MgMo2O7 (P2_1/c, no. 14), (100) facet, O termination above O and Mo, from the bulk band edges / HSE06 / electron affinity (EA): 5.32 eV
CuC4ONH7Cl (C2/m, no. 12), (010) facet, 2 H termination above Cl, from the bulk band edges / r2SCAN+rVV10 / electron affinity (EA): 2.66 eV
AgVP2S6 (P2/c, no. 13), (010) facet, Ag termination above 2 S, from the bulk band edges / HSE06 / electron affinity (EA): 4.63 eV
ZnFe2(SeO3)4 (Pc, no. 7), (010) facet, 2 O termination above Se, from the bulk band edges / r2SCAN+U / electron affinity (EA): 4.98 eV
Cs2RbBiF6 (Fm-3m), (100) surface, ending in RbBiF4 over F, from the bulk band edges / HSE06 / electron affinity (EA): -1.10 eV
YCuHfS4 (Imma, no. 74), (110) facet, half a plane of Cu termination above YHfS4, from the bulk band edges / r2SCAN / electron affinity (EA): 4.78 eV
Na2CdCl4 (Pbam, no. 55), (010) facet, Cl termination above Cd, from the bulk band edges / r2SCAN / electron affinity (EA): 3.38 eV
hexagonal perovskite Ba3Cr2WO9, (10-10) facet, 2 O termination above Ba2Cr2O2, from the bulk band edges / r2SCAN+U / electron affinity (EA): 2.06 eV
Ta2Ni3S8 (Pbam, no. 55), (100) facet, S termination above Ni, S, S, Ta and S, from the bulk band edges / r2SCAN / electron affinity (EA): 5.03 eV
I-Cu2WS4 (I-42m), (001) surface, ending in 2 S over Cu2W, from the bulk band edges / r2SCAN+rVV10 / electron affinity (EA): 4.23 eV
skutterudite Rh2Ge3Se3, (01-12) facet, Se termination above 2 Ge, from the bulk band edges / r2SCAN / electron affinity (EA): 4.18 eV
GdZnAsO (P4/nmm), (101) surface, ending in Gd over ZnO, from the bulk band edges / HSE06 / electron affinity (EA): 1.47 eV
K2PdS8O26 (P-1, no. 2), (-111) facet, half a plane of O termination above O, from the bulk band edges / HSE06 / electron affinity (EA): 5.07 eV
BaCu2GeS4 (P3_121, no. 152), (10-10) facet, S termination above Cu, S and BaGe, from the bulk band edges / HSE06 / electron affinity (EA): 2.91 eV
K2NiF4-type Ba2ZrS4, (001) facet, S termination above Ba, from the bulk band edges / r2SCAN+rVV10 / electron affinity (EA): 3.77 eV
Y2Se3 (Fddd, no. 70), (010) facet, Y2Se3 termination above Y2Se3, from the bulk band edges / r2SCAN+rVV10 / electron affinity (EA): 3.94 eV
SnMoF5 (C2/c, no. 15), (110) facet, Sn termination above 2 F, from the bulk band edges / r2SCAN+U / electron affinity (EA): 2.01 eV
GaIrS (Pmn2_1, no. 31), (011) facet, half a plane of S termination above Ga and Ir, from the bulk band edges / HSE06 / electron affinity (EA): 4.75 eV
spinel MnFe2O4, (100) facet, half a plane of Mn termination above 2 O, from the bulk band edges / r2SCAN+U / electron affinity (EA): 3.96 eV
Sr3Fe2O5 (Immm, no. 71), (001) facet, O termination above Sr, from the bulk band edges / r2SCAN+U / electron affinity (EA): 1.46 eV
V2O5 (Fdd2, no. 43), (110) facet, O termination above O and V, from the bulk band edges / r2SCAN / electron affinity (EA): 5.79 eV [measured: V2O5 (Pmmn): electron affinity 6.46 eV]
Mn2SnS4 (Cmmm, no. 65), (010) facet, half a plane of SnS2 termination above Mn2S2, from the bulk band edges / r2SCAN / electron affinity (EA): 4.98 eV
YScTe3 (P2_1/m, no. 11), (001) facet, Te termination above Y, from the bulk band edges / r2SCAN+rVV10 / electron affinity (EA): 5.82 eV
Ni3Fe4(PO4)6 (P-1), (01-1) surface, ending in O (out of NiO2) over NiO (out of NiO2) and PO2, from the bulk band edges / HSE06 / electron affinity (EA): 5.20 eV
Be2PN3 (Cmc2_1, no. 36), (100) facet, Be termination above N, from the bulk band edges / r2SCAN / electron affinity (EA): 1.13 eV
half-Heusler TiCoAs (F-43m, no. 216), (111) facet, Ti termination above Co, from the bulk band edges / HSE06 / electron affinity (EA): 2.74 eV
ordered Sr0.5Ca0.5O (I4_1/amd, no. 141), (001) facet, O termination above SrCa, from the bulk band edges / HSE06 / electron affinity (EA): -0.36 eV
Sr2Ca2SbAsO (I4mm, no. 107), (110) facet, half a plane of Ca termination above Sr2SbAsO, from the bulk band edges / r2SCAN+rVV10 / electron affinity (EA): 1.41 eV
MgHgSe2 (R3m), (01-18) surface, ending in HgSe (out of MgHgSe2) over MgHgSe2, from the bulk band edges / r2SCAN+rVV10 / electron affinity (EA): 5.36 eV
CsHSi2O5 (Pnma, no. 62), (001) facet, half a plane of H termination above Cs, from the bulk band edges / HSE06 / electron affinity (EA): 0.07 eV
AgMgVO4 (Pnma), (101) surface, ending in O (out of Ag2VO) over 2 O, Ag2V (out of Ag2VO) and V, from the bulk band edges / HSE06 / electron affinity (EA): 4.26 eV
Cu2ZnO4 (Fd-3m, no. 227), (311) facet, 2 O (out of 3 O) termination above O, from the bulk band edges / HSE06 / electron affinity (EA): 5.05 eV